Computed values

According to HSE06 on r²SCAN geometries, a Zn atom (neighbours O at 1.88, 1.91, 2.04 and 2.12 Å; nearest metal Zn at 2.80 Å; 2.62 Å from the defect) at an O vacancy (charge +1; the missing O was bonded to 1 Ga and 2 Zn; nearest metals Ga at 1.6 Å, Zn at 1.7 Å, Zn at 2.6 Å, Ga at 3.0 Å and Zn at 3.7 Å) in amorphous In-Ga-Zn-O (In:Ga:Zn = 1:3:6) (remark: not checked against measurements; a learned potential made the glass; the isotropic part lacks core polarization; this form is never the stable one in HSE06) has an A_iso(⁶⁷Zn) of -5.8 MHz, a smallest-magnitude principal value of the ⁶⁷Zn hyperfine tensor of -5.7 MHz, an intermediate-magnitude principal value of the ⁶⁷Zn hyperfine tensor of -5.8 MHz and a ⁶⁷Zn HFC tensor principal value of greatest magnitude of -6.0 MHz.